Computed values

TaCuGa [Amm2, no. 38] was studied in DFT-r2SCAN, where its L* (CIELAB colour) equals 77, its a* equals 3, its CIELAB yellow-blue coordinate b* equals 4 and its chroma C* equals 5.
Within DFT-r2SCAN, Sr2Ga2Ge [C2/m] is found to have a L* (CIELAB colour) of 74, an a* of -2, a CIELAB yellow-blue coordinate b* of 3 and a chroma C* of 3.
Within DFT-r2SCAN, Pa$_{2}$Os$_{2}$In [P4/mbm, no. 127] is found to have a L* (CIELAB colour) of 82, an a* of 3, a CIELAB yellow-blue coordinate b* of 0.00 and a chroma C* of 3.
Within DFT-r2SCAN, Pd$_{9}$Ge$_{2}$Bi [P4/mmm, no. 123] is found to have a L* (CIELAB colour) of 86, an a* of 0.00, a CIELAB yellow-blue coordinate b* of 1 and a chroma C* of 1.